Calculated properties

Calculations on a substitutional Sr impurity at the Ca site (Sr_Ca) in CaFeCoC2 (calcium iron cobalt carbide) in I-4m2 (1 in 5) with r²SCAN+SOC yield a substitutional energy of 0.3 eV.
Calculations on a (100) slab of iron digermanide (FeGe2) (about 9 Å thick, with Sn for the outermost Ge) with GGA-PBEsol yield a mean NN distance of 2.471 Å, a height difference Δz between the highest and lowest atoms of 8.421 Å and a minimum distance d_min from a substitution site to any atom in the rest of the slab of 2.636 Å.
Calculations on lanthanum disulfide (LaS2) in Pnma with HISS yield a calculated largest gap near E_F of 1.617 eV and a calculated E_LUMO − E_HOMO of 1.617 eV.
Calculations on neutral antisite Ag on the Zr sublattice (Ag_Zr) in Zr2AgAl2 intermetallic in P4/mbm (40-atom cell) with r²SCAN+rVV10 yield an electronic DOS in a window of about ±0.4 eV centered on the Fermi energy of 0.482 states/eV per atom.
With HSE06 hybrid DFT, we obtain for La8Bi2AsP3Te2 in C2/m a compression modulus of 65 GPa.
With r2SCAN meta-GGA, we obtain for Pt3In in I4/mmm an electronic DOS in a window of about ±0.2 eV centered on the Fermi energy of 0.826 states/eV per atom and an average Fermi velocity of 3.627 10⁵ m/s.
Calculations on Nb substituting for Sb (6-fold site) in Sb4Te3 in R-3m (1 in 28) with GGA-PBEsol (remark: doubtful) yield a total magnetization of the cell of 2 Bohr magnetons.
Calculations on V2Mo7 intermetallic in P-3m1 with r²SCAN+rVV10+SOC yield an electronic DOS in a window of about ±0.4 eV centered on the Fermi energy of 0.533 states/eV per atom.